AlSb (F-43m) with Be on 1.56% of the Al sites (2.7×10²⁰ cm⁻³), periodic array of neutral dopants, at the undoped r2SCAN+rVV10 lattice, site symmetry -43m
functional: r²SCAN
remark: not checked against measurements
avg. NN bond length at the Be atom: 2.490 Å
Be off-center displacement: 0.00 Å
⟨d$_{NN}$⟩ of the replaced atom in the pure host: 2.667 Å

cubic Y$_2$O$_3$, V$_{\mathrm{O}}$–N$_{\mathrm{O}}$ pair, charge -1, C1 symmetry, local vibrational mode: the only one
functional: RPBE at r2SCAN's lattice
remark: its lab check passed, but had no case like this; may lie within the host's longitudinal optical band
harm. freq.: 620 cm^-1

second transition state in the aqueous cleavage of the Si-O bond of Si(CH3)(OH)2-OSi(OH)3 (a cluster model of a low-k organosilicate) by H3PO4 with H3O⁺, 3 further explicit waters, etchant at 1 mol/L, its parts already together, associative path; at this point: H transfer
functional: B3LYP-D4/C-PCM
length of the Si–O bond to the leaving group: 1.864 Å
magnitude of the imaginary frequency ν‡: 611 cm^-1

orthorhombic Hf0.5Zr0.5O2(100) on amorphous SiO2, Zr atom (bonded to 6 O at 2.13 to 2.74 Å; 1.7 Å from the defect's centre; 3.8 Å into the orthorhombic Hf0.5Zr0.5O2 from the interface) at an O vacancy (charge -2; 3.0 Å into the orthorhombic Hf0.5Zr0.5O2 from the interface) in a stack
functional: r2SCAN ΔSCF on HSE06 geometries
remark: atoms' shifts narrowly missed their lab check; one small model of the interface; the alloy is an ordered stand-in
ΔBE (Zr 3d, same atom, with defect minus without): -2.34 eV

clean NiO(100) surface, reaction NiCl2(CO)* + 2 H* (on O) → Ni vacancy holding 2 H + NiCl2(CO)(g) at a top Ni atom (originally bonded to 5 O), cell area 1.38 nm²
functional: r2SCAN+rVV10
remark: not checked against measurements; a state may be metastable; another spin state is close in energy
ΔE$_{des}$ of the etch product: 3.14 eV

interstitial-type O defect near the boundary of non-crystalline HfO$_2$ on non-crystalline In$_2$O$_3$, depth of 6.9 Å in amorphous In$_2$O$_3$ from interface 1, 2 O neighbor(s) in charge state +2, 4 In neighbor(s) in charge state -2, E$_F$ = E$_{VBM}$ of a-In$_2$O$_3$, referenced to molecular O$_2$
functional: r²SCAN
remark: one site in one model; its depth differs with its charge; not checked against measurements
E^f (q = +2): -0.48 eV
E^f (q = +1): 0.06 eV
E^f (q = -1): 2.13 eV
E^f (q = -2): 2.77 eV

aqueous redox couple [CeF3(H2O)5]⁺/[CeF3(H2O)4], written as [CeF3(H2O)5]⁺ + e⁻ ⇌ [CeF3(H2O)4] + H2O
functional: PBE0-D3(BJ)/SMD//B3LYP-D4 with no outer waters and a literature proton hydration energy
remark: the same calculation in ωB97M-V/SMD missed its lab check; the method's mean absolute error on like measurements is 0.38 V
standard electrode potential relative to the standard hydrogen electrode (SHE): 1.03 V

PdSi [Pnma, orthorhombic], unsupported (010) film with a thickness of 1.38 nm, made, 8-layer slab at 300 K, current in the [001] direction
functional: PBEsol on rescaled r2SCAN geometries
remark: not checked against measurements
ballistic conductance per unit width at E − E$_F$ = -0.2 eV: 4.77 G₀/nm
ballistic conductance per unit width at E − E$_F$ = -0.1 eV: 5.34 G₀/nm
ballistic conductance per unit width at E − E$_F$ = +0.1 eV: 6.20 G₀/nm
ballistic conductance per unit width at E − E$_F$ = +0.2 eV: 6.68 G₀/nm

isolated Zr adatom at the A step of stepped Ir(111) (square microfacet)
functional: transition-state theory on PBEsol with r2SCAN+rVV10's prefactor
remark: the same calculation in r2SCAN+rVV10 missed its lab check on barriers
interlayer mass-transport rate per path, hopping mechanism, downward, at 25 °C: 0.013 s⁻¹
interlayer mass-transport rate per path, hopping mechanism, downward, at 100 °C: 9.8 s⁻¹
interlayer mass-transport rate per path, hopping mechanism, downward, at 250 °C: 18000 s⁻¹
interlayer mass-transport rate per path, hopping mechanism, downward, at 400 °C: 1.2e+06 s⁻¹

a-Al$_2$O$_3$ surface, OH coverage 7.2 nm⁻², reaction O-H* + SiH3(NiPr2) → O-SiH3* + HNiPr2 (first ligand exchange), surface supercell of 1.11 nm²
functional: r2SCAN+rVV10
remark: this method missed its lab check on barriers; one patch of a glass that a learned potential made
activation energy from the adsorbed state: 0.40 eV
transition-state energy relative to the separated reactants: -0.51 eV
E$_a$,rev (from adsorbed products): 0.63 eV
E$_a$,overall incl. desorption (largest energy increase from any state to a later one): 0.40 eV

low-density amorphous structure of InGaZnO$_4$ at 4.75 grams per cubic centimetre, O atom (of a hydroxyl; neighbours Ga at 1.89 Å (which has 4 O), In at 2.17 Å (5 O); H at 0.977 Å; 0.98 Å from the defect) at interstitial H (charge +1; as a hydroxyl; nearest metals Ga at 2.5 Å, Ga at 2.7 Å, In at 2.8 Å, Ga at 3.3 Å and Ga at 3.9 Å), 1 eV broadening applied, energy calibrant: measured ZnO peak
functional: LAK with a full core hole on r2SCAN geometries
remark: not checked against measurements; a learned potential made the glass; includes a lasting rearrangement of the glass
O K-edge absorption cross section at the 1st of 3 peaks: 1.15 Mb
maximum cross-section σ$_{max}$ of O K-edge absorption peak 2 of 3: 1.06 Mb
O K-edge NEXAFS cross section at the 3rd of 3 maxima: 0.41 Mb

the reaction Mo(acac)3* → Mo(CH3C(O)CC(CH3)O)(acac)2* + H* on Mo(110) precovered with 11.4 Si per nm², 1.75 nm² cell, acac: acetylacetonate
functional: rev-vdW-DF2
remark: this method missed its lab check on clean surfaces' barriers
activation energy from the adsorbed reactant: 0.77 eV
E$_{TS}$ relative to the gas-phase reactant: -0.89 eV